[r2SCAN+rVV10] AgCu2SbTe4 (I-42m), (111) slab: surface energy = 0.43 J/m2
[r²SCAN] Sr2SnS5 (P2_12_12), (101) slab: surface energy = 0.58 J/m2
[PBEsol] TiCoBi (F-43m), (210) surface, no spin: surface energy = 1.82 J/m2
[r²SCAN] SrCu2O2 (I4_1/amd), (100) slab (remark: may be polar): surface energy = 0.96 J/m2
[r²SCAN] Li2Te (P6_3/mmc), (10-10) slab (remark: perhaps lowered by a distortion): surface energy = 0.18 J/m2
[r2SCAN+rVV10] alpha-Si3N4 (P31c), (3-1-21) slab (remark: may be polar): surface energy = 3.25 J/m2; vs observed: Si3N4 (phase not stated): mean surface energy = 1.8 J/m² (clean powder)
[r²SCAN] ThRuSi3 (I4mm), (110) slab: surface energy = 1.57 J/m2
[r2SCAN+U] SrV2O6 (Pnma), (010) slab: surface energy = 0.64 J/m2
[r²SCAN] Fe4AlSi3 (R3), (02-21) slab: surface energy = 2.09 J/m2
[r²SCAN] WAl4 (Cm), (11-1) slab: surface energy = 1.58 J/m2
[r²SCAN] BaLaMgRuO6 (I-4), (001) slab (remark: may be polar): surface energy = 1.32 J/m2
[r2SCAN+rVV10] Ag2PdP2O7 (C2/c), (001) surface: surface energy = 0.66 J/m2
[r²SCAN] LiLa2MoO6 (P2_1/c), (010) slab: surface energy = 0.93 J/m2
[r²SCAN] hexagonal CdS, (21-30) slab: surface energy = 0.44 J/m2
[r²SCAN] Sc4PdZn3 (Im-3m), (100) surface: surface energy = 1.64 J/m2
[r²SCAN] C14 WBe2, (20-21) slab: surface energy = 3.49 J/m2